DFT results

* F at the asymmetric 52.2° grain boundary (3 -4 0)/(2 -11 10) (Σ75) in fcc Rh, lowest arrangement found, 3.69 solute atoms per nm²: r2SCAN meta-GGA (remark: not checked against measurements; the solute changed the boundary's structure) average segregation energy per solute atom, referenced to the solute's most stable site in bulk Rh (negative = bound) -2.23 eV